We ran PET-OMat-S (machine-learned potential) on Ir<sub>6</sub>WMn (P-6m2) (remark: not the ground state) and found that its transverse sound velocity v<sub>t</sub> of the polycrystalline aggregate is 2.746 km s⁻¹ and its Debye temperature derived from elastic moduli is 374.4 K.
When ordered Hf<sub>0.5</sub>Zr<sub>0.5</sub>Ta<sub>2</sub>AlC<sub>4</sub> (P1) is calculated with MACE-MPA-0 (machine-learned potential), the transverse sound velocity v<sub>t</sub> of the polycrystalline aggregate is 3.919 km s⁻¹ and the Debye temperature derived from elastic moduli is 577.2 K.
When Al<sub>9</sub>W<sub>2</sub>Ti (Fmmm) is calculated with EAM (force field), the transverse sound velocity v<sub>t</sub> of the polycrystalline aggregate is 2.238 km s⁻¹ and the Debye temperature derived from elastic moduli is 293.5 K.
We ran PBEsol on AlCs<sub>2</sub>H<sub>3</sub>F<sub>2</sub> (Amm2) and found that its transverse sound velocity v<sub>t</sub> of the polycrystalline aggregate is 2.021 km s⁻¹ and its Debye temperature derived from elastic moduli is 246.5 K.
When Ni<sub>6</sub>PtPd<sub>3</sub> (Pm) is calculated with MACE-MPA-0 (machine-learned potential), the transverse sound velocity v<sub>t</sub> of the polycrystalline aggregate is 2.400 km s⁻¹ and the Debye temperature derived from elastic moduli is 342.5 K.
We ran MACE-MPA-0 (machine-learned potential) on YCoNi3Sn6 (Cm) and found that its transverse sound velocity v<sub>t</sub> of the polycrystalline aggregate is 2.131 km s⁻¹ and its Debye temperature derived from elastic moduli is 263.6 K.
When ordered Sr<sub>0.5</sub>Ca<sub>0.5</sub>AsP<sub>2</sub> (P1) is calculated with r2SCAN, the transverse sound velocity v<sub>t</sub> of the polycrystalline aggregate is 2.808 km s⁻¹ and the Debye temperature derived from elastic moduli is 328.1 K.
We ran PBEsol on ZrCaO<sub>3</sub> (Cmcm) and found that its transverse sound velocity v<sub>t</sub> of the polycrystalline aggregate is 3.776 km s⁻¹ and its Debye temperature derived from elastic moduli is 541.6 K.
When MnLiNaBr<sub>2</sub>Cl<sub>2</sub> (Pm) is calculated with r2SCAN, the transverse sound velocity v<sub>t</sub> of the polycrystalline aggregate is 2.011 km s⁻¹ and the Debye temperature derived from elastic moduli is 230.6 K.
We ran MACE-MPA-0 (machine-learned potential) on ordered Hf<sub>0.5</sub>Zr<sub>3.5</sub>PtCu (Cm) and found that its transverse sound velocity v<sub>t</sub> of the polycrystalline aggregate is 2.405 km s⁻¹ and its Debye temperature derived from elastic moduli is 297.4 K.
When Zn<sub>3</sub>Ru<sub>6</sub>V<sub>2</sub>Nb (Immm) is calculated with PET-OMAD-S (machine-learned potential), the transverse sound velocity v<sub>t</sub> of the polycrystalline aggregate is 3.007 km s⁻¹ and the Debye temperature derived from elastic moduli is 421.9 K.
We ran PET-OMAD-S (machine-learned potential) on Ga<sub>5</sub>PNAs<sub>2</sub>Sb (Cm) and found that its transverse sound velocity v<sub>t</sub> of the polycrystalline aggregate is 2.716 km s⁻¹ and its Debye temperature derived from elastic moduli is 329.8 K.
When Ta<sub>3</sub>ZrMg<sub>5</sub> (Imm2) is calculated with PET-OMAD-S (machine-learned potential), the transverse sound velocity v<sub>t</sub> of the polycrystalline aggregate is 2.265 km s⁻¹ and the Debye temperature derived from elastic moduli is 275.2 K.
When Rh<sub>3</sub>CuCo<sub>4</sub>Hf<sub>8</sub> (I4/mmm) is calculated with PET-OMat-S (machine-learned potential), the transverse sound velocity v<sub>t</sub> of the polycrystalline aggregate is 1.711 km s⁻¹ and the Debye temperature derived from elastic moduli is 226.0 K.
We ran PBEsol on ordered AgTa<sub>0.75</sub>Nb<sub>0.25</sub>O<sub>3</sub> (Im-3m) and found that its transverse sound velocity v<sub>t</sub> of the polycrystalline aggregate is 3.247 km s⁻¹ and its Debye temperature derived from elastic moduli is 468.5 K.
When Ba3SrCu2Si4O14 (Cm) is calculated with MACE-MPA-0 (machine-learned potential), the transverse sound velocity v<sub>t</sub> of the polycrystalline aggregate is 2.939 km s⁻¹ and the Debye temperature derived from elastic moduli is 392.4 K.